{"formula": "TaPd6Bi", "sg": "P4/mmm, No. 123", "case": "neutral antisite palladium on the bismuth sublattice, 32-atom host supercell", "xc": "LDA", "density of states within about 0.4 eV of the Fermi energy [states/eV per atom]": 0.482}
{"formula": "Ni3Cu3Al2", "sg": "R3m, No. 160", "case": "platinum at the copper position (next to 4 Al, 1 Cu and 3 Ni), 1 out of 12", "xc": "PBEsol", "density of states within about 0.4 eV of the Fermi energy [states/eV per atom]": 0.545}
{"formula": "La2Pt4Al3Sn", "sg": "P-4m2, No. 115", "xc": "rVV10", "density of states within about 0.4 eV of the Fermi energy [states/eV per atom]": 0.588}
{"formula": "Hf5Sn3", "sg": "P63/mcm, No. 193", "xc": "HSE06", "density of states within about 0.4 eV of the Fermi energy [states/eV per atom]": 0.430}